First-principles data

At the ωB97M-V//ωB97X-D3(BJ) level, F⁺ elimination from SiFBr2⁺ in vacuum to yield SiBr2 (remark: not checked against measurements) shows a ΔE of dissociation at 0 K of 14.10 eV. According to PBE0-D3(BJ)//ωB97X-D3(BJ), the gas-phase ion-pair formation e⁻ + MoO(NMe2) → MoO⁺ + NMe2⁻ + e⁻ (remark: not checked against measurements; a ground state's spin is unsure) has a minimum energy thermochemically required for the reaction at 0 K of 10.75 eV. At the r2SCAN molecular dynamics level, a struck O lattice atom in Al2O3 (corundum lattice, 190-atom box at 0 K, 35.7 eV transferred to an atom with 4 bonds to Al, knocking it away from a bond partner roughly 3° off their bond line, 45° from heading straight at a bonded atom, inclined 60° to the c-axis, O atom 4.5 Å ahead lying 1.0 Å off the initial line of flight, single simulation) shows a recoil atom kinetic energy after 314.44 fs of 0.02 eV. At the ωB97M-V/SMD//B3LYP-D4 level, the aqueous reaction H3PO4 + Sc(OH)2(NHSc(OH)2(H2O))(H2O) → Sc(OH)2(OP(O)(OH)2)(H2O) + Sc(OH)2(NH2)(H2O) (un-ionized molecules at 1 M in pure water, without explicit solvation) (remark: checked against only a few measurements) shows a ΔG at 25 °C of -106.3 kJ mol⁻¹ and an electronic energy of reaction of -105.1 kJ mol⁻¹.